Calculated properties

Formula	Symmetry	Case	Functional	Remark	Result	experiment
BaCaC4N4S4	C2	-	r2SCAN	without LO-TO splitting	top zone-centre optical mode 2101 cm^-1	-
Li2O	P-3m1, No. 164	-	r²SCAN+rVV10	-	density 1.607 g/cm³; average nearest-neighbor distance ⟨dNN⟩ 1.900 Å; unit-cell edge length a 3.074 Å; c-axis length 3.772 Å; ⟨dNN⟩ (Li site, 3-fold coordination) 1.900 Å	Li2O (Fm-3m): density 2.013 g/cm³ (given as specific gravity)
InCu4Mn	F-43m, No. 216	-	RPA@PBEsol	doubtful: it includes the strain energy of another functional's geometry	formation energy per atom -0.06 eV atom⁻¹	-
ordered TiIn0.5Al0.5	I-4m2, No. 119	-	RPA@r²SCAN	-	formation energy per atom -0.26 eV atom⁻¹	-
ordered In0.5Ga0.25Al0.25Sb0.5As0.5	P1, No. 1	-	HSE06	-	mean bond length at the Sb site for 4-fold coordination 2.735 Å	-
AlIn3Se4	Pm-3m	-	LDA	-	average DOS within approximately ±0.2 eV of the Fermi level 0.405 states/eV per atom	-
TaZrWSi6	Fmm2	-	HSE06	doubtful: it includes the strain energy of another functional's geometry	formation energy per atom -0.37 eV atom⁻¹	-
Rb2CrF5	P4/mmm	+4.5% biaxial strain in the (001) plane, other dimensions held	LDA	-	magnetic moment per atom 0.00 Bohr magnetons per atom	-
VMoB4	P6/mmm, No. 191	-	HSE06	-	computed band gap Eg 0.00 eV	-
ordered BiTa0.5Nb0.5O4	C2, No. 5	-	r2SCAN	-	density 8.627 g/cm³; average nearest-neighbor distance ⟨dNN⟩ 1.987 Å; unit-cell edge length a 7.124 Å; lattice constant b 11.22 Å; c-axis length 5.064 Å; conventional-cell β 128.8 °	-
ZrZn	Pm-3m	-	PBEsol	doubtful	electrical resistivity at 300 K 30.3 micro-ohm cm	-
SrMgAgZn	R3m	-	PBEsol	-	C13 18.35 GPa; C33 41.56 GPa; C44 12.69 GPa; Drude plasma energy ħω_p averaged over directions 5.478 eV; basal-plane Drude plasma energy ħω_p 5.934 eV; ωp ∥ c 4.428 eV	-
CdLiCsSe2	I-4m2, No. 119	-	PET-OMat-S (machine-learned potential)	-	max. Γ phonon freq. (computed cell) 304.3 cm^-1	-
Cu2V	Immm, No. 71	-	RPA@r²SCAN	-	formation energy per atom 0.12 eV atom⁻¹	-
TiSiC2	P-4m2, No. 115	-	PBEsol	doubtful: the gap is so narrow that the bands may be inverted	effective mass of electrons 0.43 m_0	-
LiNCO	R-3, No. 148	-	PBEsol	-	lowest zone-center optical phonon frequency (negative if imaginary) 87.81 cm^-1; average high-frequency dielectric constant 2.487; directionally averaged long-wavelength refractive index 1.577; ne − no 0.335	-
PdPt2Rh	P4/mmm, No. 123	-	r2SCAN	-	density 16.82 g/cm³; average nearest-neighbor distance ⟨dNN⟩ 2.724 Å; unit-cell edge length a 2.762 Å; c-axis length 7.758 Å; ⟨dNN⟩ (Rh site, 12-fold coordination) 2.728 Å	-
MgGeP2	I-42d, No. 122	-	PBEsol	-	bulk modulus 69 GPa	-
wurtzite GaN	P6_3mc, No. 186	uniaxial ε_[11-20] = +2.4%, ε⊥ = 0	GW (G0W0 from PBEsol)	doubtful: the result may have an error that comes from the set-up or the analysis	computed lowest direct band-gap energy E_dir 2.802 eV	unstrained GaN (P63mc): band gap 3.44 eV (direct)
HfP2O6F2	P-3m1, No. 164	-	RS-DDH	-	computed band gap Eg 8.95 eV	-
hexagonal close-packed Ru	-	+1.5% uniaxial deformation along [0001]	N12	-	computed band gap Eg 0.00 eV	unstrained Ru (hexagonal, P63/mmc): band gap 0 eV (a metal, no gap)
MgPt3Se8	R-3m	-	r²SCAN+D3(BJ)-ATM	-	formation energy per atom -0.45 eV atom⁻¹	-
Sn2NiCuPd	P3m1, No. 156	-	SevenNet-0 (machine-learned potential)	-	mean atomic volume 17.8 Å³/atom	-
AlIn3GeO8	Cm	-	r²SCAN+rVV10	-	mean atomic volume 12.0 Å³/atom	-
Ni3S	Cmcm, No. 63	keeping the Pd3S lattice	PBEsol	without LO-TO splitting	top zone-centre optical mode 292 cm^-1	-
PdRuLa2	Amm2, No. 38	-	OFR2	doubtful: it includes the strain energy of another functional's geometry	formation energy per atom -0.48 eV atom⁻¹	-
Zn4ScY	C2/m, No. 12	-	HSE06	-	average DOS within approximately ±0.2 eV of the Fermi level 0.413 states/eV per atom	-
Ag5Sr	F-43m, No. 216	-	MN15-L	-	average DOS within approximately ±0.2 eV of the Fermi level 0.483 states/eV per atom	-
L12 Pt3Ti	Pm-3m, No. 221	-2% uniaxial deformation along [111]	HSE06	-	computed band gap Eg 0.00 eV	-
ordered Hg0.5Cd0.5S	Cm, No. 8	-	r2SCAN	without LO-TO splitting	top zone-centre optical mode 292 cm^-1	-
ScGa2N3	Imm2	-	r2SCAN	-	mean atomic volume 12.4 Å³/atom	-
Na2RbSbO4	I-42m, No. 121	-	LDA	without LO-TO splitting	top zone-centre optical mode 721 cm^-1	-